At the rVV10 level, MnPd2O6 [P-31m] shows a total magnetic moment per atom of 0.33 μB/atom.